Calculated properties

a-InGaZnO4 obtained at a quenching rate of 270 K ps⁻¹, O atom (bonded to 1 In and 2 Ga; 2.70 Å from the defect) at an O vacancy (charge +2; the missing O was bonded to 3 In and 1 Ga; nearest metals In at 2.0 Å, In at 2.2 Å, Ga at 2.8 Å, In at 2.8 Å and In at 3.5 Å); r2SCAN (remark: not checked against measurements; a learned potential made the glass; the structure isn't a minimum in HSE06; includes a lasting rearrangement of the glass; without the cell's charged background, about 0.2 eV higher per unit of positive charge; with the core hole its sign may differ); initial-state O 1s core-level binding energy shift relative to the O average in the defect-free film: 0.42 eV; initial-state contribution to the O 1s binding energy shift, referenced to the same atom with no defect present: 0.27 eV